Compound & Case & Method & Remark & Change in ionisation energy from the bare film (from the bulk band edge, mean of both faces) [eV] \\
\hline
a free-standing (011) film of 8 cation layers cut from polar orthorhombic (Pca21) HfO2 & polar axis c, with 3 NH3 taken up on each face per 37 Å² cell & r²SCAN+rVV10 & not checked against measurements; the bare film is only metastable; it may have no barrier to the lower form; some molecules are loosely bound and turn easily; sensitive to the arrangement of H; only metastable & -1.07 \\